{"formula": "α-silver(II) sulfate(001) slab", "sg": "C2/c, #15", "xc": "DFT (r2SCAN)", "adsorption energy of whole H2 in r2SCAN [eV]": -0.15}
{"formula": "L12 Zr3Al(100) slab", "xc": "DFT (r2SCAN)", "adsorption energy of whole H2 in r2SCAN [eV]": -0.49}
{"formula": "Ba2Cu2Ga", "sg": "R-3m", "case": "(0001) surface", "xc": "DFT (r2SCAN)", "adsorption energy of whole H2 in r2SCAN [eV]": -0.11}
{"formula": "tetragonal HfMoN(001) slab", "sg": "P4/nmm, #129", "xc": "DFT (r2SCAN)", "adsorption energy of whole H2 in r2SCAN [eV]": -0.18}